First-principles data

When the reaction Ga(CH3)3(g) → Ga(CH3)2* + CH3* (dissociative adsorption) at neighbouring atoms of two dimers in one row (bare Si and bare Si) on otherwise H-covered Si(001)-2×1 (2.36 nm² cell) is calculated with r2SCAN+rVV10, the zero-point correction to the adsorption energy before reaction is 0.00 eV and the zero-point correction to the reaction energy (from the separated reactants to the product) is 0.06 eV.

When Mg_Al-Ti_Al in AlN (-1 charge state, S = 1/2, symmetry close to Cs) is calculated with r2SCAN on HSE06 geometries, the net spin on all the Al atoms is 0.06 electrons, the net spin on all the Mg atoms is 0.00 electrons, the net spin on all the N atoms is 0.08 electrons and the net spin on all the Ti atoms is 0.85 electrons.

When a free-standing (101) film of 8 cation layers cut from tetragonal (P42/nmc) HfO2 (indexed on a 3.6 × 3.6 × 5.2 Å cell, with 4 H2O taken up on each face per 45 Å² cell) is calculated with r2SCAN+rVV10 (remark: not checked against measurements; it may have no barrier to the lower form; only metastable), the spacing between cation layers 1 and 2 (counted from the surface, mean of both faces) is 2.965 Å, the spacing between cation layers 2 and 3 (counted from the surface, mean of both faces) is 2.943 Å, the spacing between cation layers 3 and 4 (counted from the surface, mean of both faces) is 2.939 Å and the spacing between cation layers 4 and 5 (counted from the surface, mean of both faces) is 2.937 Å.

We ran HSE06-D3(BJ)//r2SCAN+rVV10 on the reaction La* + dmpe(g) → La(dmpe)* (dmpe = 1,2-bis(dimethylphosphino)ethane) at a top La atom (originally bonded to 8 Cl) on (10-10) LaCl3 (1.96 nm^2 surface supercell) (remark: not checked against measurements) and found that its reaction energy of the ligand's uptake is -2.41 eV.

We ran PBE0-D3(BJ)//ωB97X-D3(BJ) on the reactant complex of the gas-phase reaction MoH2Cp2 + Si(CH3)(OSiH3)3 → MoH2(CH3)Cp + Si(OSiH3)3(cyclo[CHCHCHCHCH]) (singlet; second reactant: a molecular model of a methyl; surface modeled: a low-k organosilicate) (remark: not checked against measurements) and found that its enthalpy at 298 K relative to the separated reactants is -29.2 kJ/mol.

When the reaction OH* + aniline → NHPh* + H2O (surface group's replacement) on α-cristobalite SiO2(101) with 4.9 single silanols per nm² (1.63 nm² cell) is calculated with ωB97M-V//r2SCAN+rVV10 with a CCSD(T) cluster correction (remark: not checked against measurements), the activation barrier (largest rise from a minimum to a saddle) is 1.90 eV and the reverse barrier (largest rise from a minimum to a saddle) is 1.16 eV.

When La_Hf-Ti_Hf in HfSiO4 (I4_1/amd, tetragonal) (charge +1, spin 1, about C1 symmetry, nucleus: Hf with 8 O at 2.04 to 2.29 Å, 8.56 Å from the atom with the most spin) is calculated with DD-PBE0 on HSE06 geometries (remark: the isotropic part lacks core polarization), the isotropic ¹⁷⁷Hf hyperfine coupling a is -9.22 MHz and the axial ¹⁷⁷Hf hyperfine coupling b (A∥ = a + 2b) is -0.31 MHz.

We ran r2SCAN on r2SCAN+rVV10 geometries on a C atom (bonded to H and 2 C, and to Ru of the surface; one of 3 alike) of intact adsorbed CoCp2 on clean RuAl(110) surface (surface coverage 1.00 nm⁻²) (remark: partly dissociated, with a bond stretched by over 18%; may be in another magnetic state; at best metastable, as a reacted form is lower) and found that its Bader charge of C (ground state) is -0.11 e, its Bader charge of C (with the core hole, counting its charge) is -1.16 e, its adsorbate's gain of Bader electrons with the core hole (which overstates the charge transfer) is 0.91 and its range of the initial-state C 1s shifts over the like atoms (highest less lowest) is 0.27 eV.

We ran rev-vdW-DF2 on the band of the N-H stretch of NH bonded to C and two Mo (one mode per cell) at the reacting site after the step aniline → NHPh* + H* (aniline dissociates at a bond to H) on pristine Mo(110) (supercell cross-section 1.1 nm²) (remark: the product may have lower forms) and found that its mean length of the stretching bonds is 1.029 Å.

We ran r2SCAN on Cl on O's site next to Ga on Zr's site in monoclinic ZrO2 (P21/c) (charge 0, on the O site with 3 Zr at 2.05 to 2.16 Å) and found that its Bader charge of O (one atom 3.4 Å from the defect's centre) is -1.36 e, its Bader charge of Zr (one atom 3.5 Å from the defect's centre) is 2.60 e, its Bader charge of O (one atom 3.5 Å from the defect's centre) is -1.30 e, its Bader charge of O (one atom 3.7 Å from the defect's centre) is -1.36 e, its Bader charge of O (one atom 3.9 Å from the defect's centre) is -1.30 e and its Bader charge of O (one atom 4.0 Å from the defect's centre) is -1.31 e.

We ran RPBE on AlAs (F-43m, cubic) (uniaxial strain ε_zz, z ⊥ (100), ε_xx = ε_yy = ε_xy = 0) and found that its true tensile stress (at 18% tensile strain) is 14.6 GPa, its true tensile stress (at 21% tensile strain) is 16.3 GPa, its true tensile stress (at 24% tensile strain) is 17.6 GPa, its true tensile stress (at 27% tensile strain) is 18.7 GPa, its true tensile stress (at 30% tensile strain) is 19.5 GPa and its true tensile stress (at 33% tensile strain) is 20.0 GPa.

We ran r2SCAN ΔSCF on r2SCAN+rVV10 geometries on an N atom (bonded to 2 H and C, and to Si of the surface) of intact adsorbed tBuNH2 on clean (010) face of orthorhombic NiSi (Pnma, shortest axis b) (surface coverage 0.89 nm⁻²) (remark: its lab check passed, but had no case like this; the thin slab distorts; the surface is metastable, as it has a lower form) and found that its core-level N 1s binding energy (from the Fermi level, calibrated to one measured line) is 400.61 eV.

We ran PBE0-D3(BJ)/SMD//B3LYP-D4 with no outer waters on the aqueous conversion of [Cu(C10H8N2)(H2O)4]²⁺ (octahedral, doublet, ligand bound by 2 ring N) to [Cu(C10H8N2)(H2O)2]²⁺ (square planar, doublet, ligand bound by 2 ring N) (balanced by liquid water; ligand, in any protonation state: 2,2′-bipyridine) (remark: not checked against measurements) and found that its standard Gibbs energy change at 25 °C is 16.2 kJ/mol.

When gaseous PS (name: phosphorus monosulfide) is calculated with binary-encounter-Bethe (BEB) theory on G0W0 levels//ωB97X-D3(BJ) (remark: not checked against measurements), the electron energy at the peak of the ionization cross section is 57 eV.

We ran r2SCAN on R3m-structured InGaZnO4 with 4.9×10²⁰ Zr atoms per cubic centimeter in place of 4% of its Zn atoms (Ga and Zn on separate crystal planes, periodically arranged neutral dopants, cell fixed to the undoped r2SCAN one, spin-orbit interaction omitted) (remark: not checked against measurements) and found that its mean energy of the Zr d level in the conduction band (above the valence band edge) is 4.59 eV, its bottom of the Zr d level in the conduction band (above the valence band edge) is 4.53 eV, its top of the Zr d level in the conduction band (above the valence band edge) is 4.65 eV, its filling of the Zr d level in the conduction band is 0.0 % and its share on Zr of the Zr d level in the conduction band is 61 %.

When a single layer of SnS-type PbSnSeTe with Sn and Te in the upper sublayer and Pb and Se in the lower sublayer (optimized after seeding polar displacements) is calculated with LDA (remark: not checked against measurements; it has no polar well), the valence band maximum relative to the vacuum above is -4.299 eV and the conduction band minimum relative to the vacuum above is -3.793 eV.